DFT results

electron-impact ion-pair formation of Al⁺ and I⁻ from gas-phase AlI / r2SCAN-D4//ωB97X-D3(BJ) (remark: not checked against measurements) / 0 K thermochemical threshold energy: 6.81 eV
amorphous 1:3:6 indium-gallium-zinc oxide, O atom (neighbours Ga at 1.84 Å (which has 4 O), Ga at 1.87 Å (4 O), In at 2.09 Å (5 O)), defect-free, melt-quenched sample 2 / r2SCAN (remark: not checked against measurements; a learned potential made the glass) / initial-state O 1s core-level binding energy shift relative to the O average in the defect-free film: 0.55 eV